DFT results

## rhombohedral O3SrTi (R3m)
HSE06 results
theoretical bandgap energy: 3.43 eV
experiment: O3SrTi (Pm-3m): band gap 3.2 eV (bulk)

## orthorhombic F3La (Pnma)
PBEsol results
theoretical bandgap energy: 6.21 eV
experiment: F3La (P-3c1): band gap 9.7 eV